Calculated properties

| crystal | space group | case | theory | remark | magnetic moment [μB per atom] | measured |
|---|---|---|---|---|---|---|
| Co2AlIn | P-3m1 | - | DFT-LDA | - | 0.1 | - |
| CrPt5P | P4/mmm | FM | r²SCAN | - | 0.5 | - |
| InCrO2 | C2/m | (010) in-plane biaxial strain of +1.5%, no out-of-plane cell relaxation | GGA-PBEsol | - | 0.0 | - |
| VCo3 | I4/mmm | keeping the VPd3 lattice | GGA-PBEsol | doubtful | 0.7 | - |
| LiFeSn2O6 | R3 | spiral magnetic structure, 120° turn angle | GGA-PBEsol | - | 0.0 | - |
| MnPd3Ag4 | Immm | alternating spin-up and spin-down (110) planes | r²SCAN | - | 0.0 | - |
| ReTe2 | P-6m2 | keeping the WTe2 lattice | rev-vdW-DF2+SOC | doubtful | 0.0 | - |
| YbRuO3 | Pnma | - | BEEF-vdW | 4f moments left out | 0.2 | - |
| Pb2YFe3O8 | P4/mmm | keeping the Ba2YFe3O8 lattice | GGA-PBEsol | - | 0.8 | - |
| Cr3NbHf2N6 | P3m1 | pressurized to 10 GPa | DFT-LDA | - | 0.5 | - |
| CrMoPt2Ni12 | Cmmm | +4.5% [001]/[010] shear strain | optB88-vdW | - | 0.1 | - |
| Cr4Zn2CAs | P-3m1 | - | r²SCAN | - | 1.3 | - |
| MnCo2Ni9 | P4/mmm | - | GGA-PBEsol | - | 1.0 | - |
| CsKMoOF5 | Imm2 | -2% equibiaxial strain in (010) | r²SCAN | - | 0.1 | - |
| HfZr2VTe8 | P2/m | - | r2SCAN+D3(BJ) | - | 0.1 | - |
| SrCo2NiF8 | P2/m | - | GGA-PBEsol | not the ground state | 0.7 | - |
| Mn3ZnSeTe3 | P3m1 | keeping the Cd3ZnSeTe3 lattice | r²SCAN | - | 1.9 | - |
| V2SSe3 | Pmm2 | - | vdW-DF-C09 | - | 0.3 | - |
| IrCo5Ni4 | P3m1 | pressurized to 7.5 GPa | r2SCAN-L | - | 1.1 | - |
| AlB2-type MnB2 | P6/mmm | - | BLYP | not the ground state | 0.7 | saturation moment per atom 0.19 μB (per Mn atom, corrected for Mn3B4 impurity) |
| CoPtBr6 | C2/m | alternating spin-up and spin-down (001) planes | rVV10 | - | 0.0 | - |
| MnRe2O8 | P-3m1 | - | OFR2 | not the ground state | 0.5 | - |
| FeCoNi2 | I4/mmm | +2.4% equibiaxial strain in (001) | WC | - | 1.4 | - |
| Ba2CoOsO6 | P4/mmm | P4/mmm ordered phase, 67% dissimilar pairs | DFT-LDA | - | 0.4 | - |
| SrMgZrVO6 | F-43m | - | vdW-DF-C09 | - | 0.1 | - |
| MnSeO4 | Cmcm | -1.5% equibiaxial strain in (001) | r²SCAN | - | 0.8 | - |
| Rh2Ni3 | I4/mmm | - | GGA-PBEsol | doubtful | 0.2 | - |
| V3Te4 | C2/m | - | vdW-DF2 | - | 0.3 | - |
| Fe2Sb3 | R-3c | - | r2SCAN+rVV10 | - | 0.9 | - |
| NiCuIr | Imma | pressurized to 4.5 GPa | HSE03 | - | 0.6 | - |
| CdTiVO4 | Cm | keeping the MnTiVO4 lattice | r²SCAN | - | 0.4 | - |
| Ni8N | Fm-3m | +0.5% [001] uniaxial strain | DFT-LDA | - | 0.2 | - |